First-principles data

nickel arsenide Ni<sub>3</sub>As<sub>2</sub> (Ibam) / DFT (r2SCAN) / computed band gap E<sub>g</sub>: 0.00 eV